Calculated properties

rocksalt-structured AlN with 8.33% of its cation sites taken by B and 8.33% by Gd, no applied stress, one SQS realization with cell contents Al40B4Gd4N48 by r2SCAN meta-GGA (remark: the same calculation in r2SCAN+rVV10 missed its lab check) => energy above the wurtzite phase 398.9 meV per formula unit
monoclinic gallium oxide, Al_{Ga}-Zn_{Ga}, charge 0, spin 1/2, on the Ga site with 4 O at a mean 1.84 Å and the Ga site with 6 O at a mean 2.00 Å, about C1 symmetry, nucleus: O with 3 Ga at 1.86 to 2.00 Å, 2.45 Å from the atom with the most spin by PBEsol on HSE06 geometries => isotropic ¹⁷O hyperfine constant A_iso -25.5 MHz, ¹⁷O dipolar hyperfine coupling T (A∥ = a_iso + 2T) -32.5 MHz, ¹⁷O NQCC 2.14 MHz, ∫(ρ↑ − ρ↓) dV over the atom's Voronoi cell 0.204 electrons
gaseous Zr(O)H, name: hydridooxozirconium by PBE0-D3(BJ)//ωB97X-D3(BJ) => adiabatic electron affinity 1.13 eV
gaseous GeMe2F, name: fluorodimethylgermanium by G0W0@ωB97X-D3(BJ)//ωB97X-D3(BJ) (remark: not checked against measurements) => vertical ionization energy from occupied level 1 (counted from the HOMO, degenerate levels as one) 8.4 eV, vertical ionization energy from occupied level 2 (counted from the HOMO, degenerate levels as one) 10.9 eV, vertical ionization energy from occupied level 3 (counted from the HOMO, degenerate levels as one) 11.3 eV, vertical ionization energy from occupied level 4 (counted from the HOMO, degenerate levels as one) 13.3 eV, vertical ionization energy from occupied level 5 (counted from the HOMO, degenerate levels as one) 13.8 eV, vertical ionization energy from occupied level 6 (counted from the HOMO, degenerate levels as one) 13.9 eV